First-principles data

| crystal | space group | system | functional | strain energy per atom [meV per atom] | uniaxial tensile stress (negative in compression) [GPa] |
|---|---|---|---|---|---|
| BaAg2ZrTe4 | Cmm2 | +2% uniaxial strain along [100] | SevenNet-l3i5 (machine-learned potential) | 0.757 | 0.373 |